With DFT-r2SCAN, we obtain for orthorhombic Mg2 O4 Si1 (Pmma) an electronic permittivity by r2SCAN of 2.86. Calculations on orthorhombic In1 O2 Sc3 (Pmmn) with DFT-r2SCAN yield an energy of formation of -2.30 eV per atom. Calculations on zircon-type ScVO4 (I41/amd) with DFT-HSE06 yield an energy of formation of -3.00 eV per atom. Calculations on the (0 0 1) surface plane of monoclinic As7 Na2 Te12 (C2/m) with DFT-r2SCAN yield a work function of 5.22 eV. With DFT-r2SCAN, we obtain for La3Cr2N6 (I4/mmm) a largest atomic moment of 1.22 μB, a magnetisation of 0.00 T, a size of the spin polarisation at Fermi level of 0.00 % and a lead of parallel spins over the best other order of -7 meV per magnetic atom. Calculations on orthorhombic Ge1 In2 N4 Zn1 (Pna21) with DD-RSH-CAM with spin-orbit coupling yield a theoretical excess of the least direct gap over the band gap by DD-RSH-CAM of 0.00 eV. Calculations on cubic perovskite CsCaF3 (Pm-3m) with DFT-HSE06 yield a theoretical band gap of 9.24 eV. With RPA, on RPBE's structures, we obtain for the (0 0 1) surface plane of monoclinic Nb5 Rh6 Sb6 (Cm) (sites: 1) an adsorption energy of H in the RPA of -0.69 eV. With DFT-HSE06, we obtain for delafossite LuAgO2 (R-3m) a theoretical band gap of 3.50 eV. Calculations on thortveitite-type In2Si2O7 with QSGW with the vertex yield a band gap by QSGW with the vertex of 6.72 eV and a least direct gap by QSGW with the vertex of 6.84 eV. With DFT-r2SCAN, we obtain for Sc2ZrMoN4 (P2/c) a density of 6.21 g/cm³, a cohesive energy of 6.53 eV/atom and a states at Fermi level of 0.182 per eV per atom. Calculations on NdSbO4 (C2/c) with DFT-r2SCAN yield a bulk modulus of 149 GPa. Calculations on hexagonal C7 Nb4 Ta3 (P63/m) with DFT-r2SCAN yield a density of 10.61 g/cm³, an energy above competing phases of 3 meV/atom, a cohesive energy of 8.03 eV/atom and a states at Fermi level of 0.18 per eV per atom. With DFT-r2SCAN, we obtain for Ni8IrAl8Si2 (R3m) an energy of formation of -0.64 eV per atom. With DFT-HSE06, we obtain for monoclinic Mo1 O6 Rh1 Y1 (P21/c) a theoretical least direct gap of 2.10 eV. With DFT-r2SCAN, we obtain for the (001) surface of WAl2C3 (Cmc21) (remark: may be polar) a surface energy of 2.31 J/m². With DFT-r2SCAN, we obtain for a neutral N-site vacancy (V_N) in tetragonal Cs1 N2 Nb1 (I-42d) a change of the net moment by a vacancy of 0.92 μB. With DFT-r2SCAN, we obtain for ZnSeO3 (Pnma) a shear modulus of 46 GPa and a Young's modulus of 120 GPa. Calculations on TiCuZn7Al7P8S8 (R3m) with r2SCANh yield an energy of formation of -0.86 eV per atom. With HSE06 with spin-orbit coupling where it matters, at 300 K, we obtain for trigonal Al2 Ga4 O9 (P-3c1) a density-of-states mass of the electrons in HSE06 of 0.31 mₑ. Calculations on orthorhombic Ga1 Ni2 Pd4 Si5 (Pmn21) with DFT-r2SCAN yield a shear modulus of 68 GPa and a Young's modulus of 179 GPa. Calculations on hexagonal C2 Ti1 W1 (P63/mmc) with DFT-r2SCAN yield a net moment of 0.00 μB per atom. With DFT-r2SCAN, we obtain for TiTaMo (I4mm) a net moment of 0.00 μB per atom. With DFT-r2SCAN, we obtain for the (001) surface of Sc5Hg2B8 (Immm) a work function of 4.43 eV.